First-principles data

Q: What does PET-MAD-S 1.6 (machine-learned potential) give for BeZn3TeS3 in Ima2?
A: The K0 is 69 GPa.

Task: estimate the PBEsol result for Cu2GaFeO4 in P-6m2 (+0.75% shear strain between [1-100] and [0001]).
Answer: calculated bandgap 0.00 eV
Experimentally, CuGa0.5Fe0.5O2 (alloy, delafossite, R-3m) has an optical gap of 3.4 eV (film, direct).